tetragonal Ca-Zn compound CaZn11 in No. 141, (110) slab, slab: large by DFT (r2SCAN) => adsorption energy of H by r2SCAN -0.242 eV
trigonal Ti-Mo-Co compound Ti4MoCo in No. 156, (11-20) slab, slab: large by DFT (r2SCAN) => adsorption energy of H by r2SCAN -1.13 eV, adsorption energy of N by r2SCAN -3.07 eV, adsorption energy of H less that of N by r2SCAN 1.94 eV
Ag2Cd3 in C2/m, (11-2) surface by DFT (r2SCAN) => adsorption energy of H by r2SCAN 0.163 eV, adsorption energy of CO by r2SCAN -0.08 eV, adsorption energy of H less that of CO by r2SCAN 0.24 eV
orthorhombic tungsten iron boride (WFeB) in No. 62, (210) slab by DFT (r2SCAN) => adsorption energy of H by r2SCAN -0.901 eV